At the ωB97X-D3(BJ) level, the gas-phase abstraction Ir(MeCp)(cod) + OH → Ir(cyclo[C(CH2)CHCHCHCH])(cod) + H2O (cod: 1,5-cyclooctadiene) shows an entropy of activation at 298 K and 1 bar (doublet pathway, from separated reactants) of -150.4 J/(mol K) and a ZPE(TS) − ΣZPE(isolated reactants) for the doublet path of -3.4 kJ mol⁻¹.